DFT (r2SCAN) run on Ni substituting for Al at the Σ5 (310)[001] symmetric tilt grain boundary in L12 Al3Sc, 0.95 solute atoms per nm² (remark: not checked against measurements) finished: ΔE_seg, most stable site, referenced to the like site in bulk Al3Sc (negative for binding) = -1.19 eV